Formula	Symmetry	Theory	Result
LiBH4·H2O	P21/c	r2SCAN+rVV10	electron occupation of the 1s subshell per hydrogen atom 0.8; VBM-referenced center of mass of the occupied H 1s partial DOS -2.49 eV; electron occupation of the 2p subshell per boron atom 2.9; VBM-referenced center of mass of the occupied B 2p partial DOS -0.54 eV; electron occupation of the 2p subshell per oxygen atom 5.1; VBM-referenced center of mass of the occupied O 2p partial DOS -3.56 eV
W3Ge	Pm-3n	r2SCAN meta-GGA	electron occupation of the 5d subshell per tungsten atom 5.1; centre of gravity of the occupied W 5d states with respect to the Fermi energy -3.49 eV; electron occupation of the 4s subshell per germanium atom 1.2; centre of gravity of the occupied Ge 4s states with respect to the Fermi energy -10.95 eV; electron occupation of the 4p subshell per germanium atom 3.0; centre of gravity of the occupied Ge 4p states with respect to the Fermi energy -5.25 eV
AgScTe2	R-3m	r2SCAN+rVV10	electron occupation of the 5p subshell per tellurium atom 4.8; VBM-referenced center of mass of the occupied Te 5p partial DOS -2.90 eV
Ca2SnAs2	P4/mbm	r2SCAN+rVV10	electron occupation of the 5s subshell per tin atom 1.6; centre of gravity of the occupied Sn 5s states with respect to the Fermi energy -6.81 eV; electron occupation of the 5p subshell per tin atom 2.6; electron occupation of the 4s subshell per arsenic atom 1.8; centre of gravity of the occupied As 4s states with respect to the Fermi energy -10.26 eV; electron occupation of the 4p subshell per arsenic atom 4.3
Zr10CuSn7	P-31m	r2SCAN meta-GGA	electron occupation of the 4d subshell per zirconium atom 3.2; centre of gravity of the occupied Zr 4d states with respect to the Fermi energy -1.65 eV; electron occupation of the 3d subshell per copper atom 9.7; centre of gravity of the occupied Cu 3d states with respect to the Fermi energy -3.23 eV; electron occupation of the 5s subshell per tin atom 1.3; centre of gravity of the occupied Sn 5s states with respect to the Fermi energy -7.75 eV
AuGaGe	F-43m	r2SCAN meta-GGA	electron occupation of the 5d subshell per gold atom 9.5; centre of gravity of the occupied Au 5d states with respect to the Fermi energy -5.84 eV; electron occupation of the 4s subshell per gallium atom 1.4; centre of gravity of the occupied Ga 4s states with respect to the Fermi energy -6.22 eV; electron occupation of the 4p subshell per gallium atom 1.9; centre of gravity of the occupied Ga 4p states with respect to the Fermi energy -4.49 eV
La6SiAs2S3	C2/m	r2SCAN+rVV10	electron occupation of the 5d subshell per lanthanum atom 2.0; electron occupation of the 4f subshell per lanthanum atom 0.2; centre of gravity of the occupied La 4f states with respect to the Fermi energy -2.21 eV; electron occupation of the 3p subshell per silicon atom 3.0; centre of gravity of the occupied Si 3p states with respect to the Fermi energy -1.23 eV; electron occupation of the 4s subshell per arsenic atom 1.5
La4CoBi	C2/m	r2SCAN meta-GGA	electron occupation of the 5d subshell per lanthanum atom 2.3; centre of gravity of the occupied La 5d states with respect to the Fermi energy -1.63 eV; electron occupation of the 4f subshell per lanthanum atom 0.2; centre of gravity of the occupied La 4f states with respect to the Fermi energy -1.43 eV; electron occupation of the 3d subshell per cobalt atom 7.8; centre of gravity of the occupied Co 3d states with respect to the Fermi energy -2.03 eV
Sr2RhAg	Amm2	r2SCAN meta-GGA	electron occupation of the 4d subshell per rhodium atom 9.0; centre of gravity of the occupied Rh 4d states with respect to the Fermi energy -1.08 eV; electron occupation of the 4d subshell per silver atom 9.9; centre of gravity of the occupied Ag 4d states with respect to the Fermi energy -4.90 eV
Sc5Ni2Ga5	C2/m	r2SCAN meta-GGA	electron occupation of the 4p subshell per gallium atom 2.6; centre of gravity of the occupied Ga 4p states with respect to the Fermi energy -2.51 eV
CuNi2Ge4O12	P-1	r2SCAN+U	electron occupation of the 4p subshell per germanium atom 0.9; VBM-referenced center of mass of the occupied Ge 4p partial DOS -4.90 eV; electron occupation of the 2p subshell per oxygen atom 5.0; VBM-referenced center of mass of the occupied O 2p partial DOS -3.23 eV
SrAs2O4	C2	r2SCAN+rVV10	electron occupation of the 4s subshell per arsenic atom 1.4; VBM-referenced center of mass of the occupied As 4s partial DOS -6.68 eV; electron occupation of the 4p subshell per arsenic atom 1.7; VBM-referenced center of mass of the occupied As 4p partial DOS -3.43 eV; electron occupation of the 2p subshell per oxygen atom 5.0; VBM-referenced center of mass of the occupied O 2p partial DOS -2.68 eV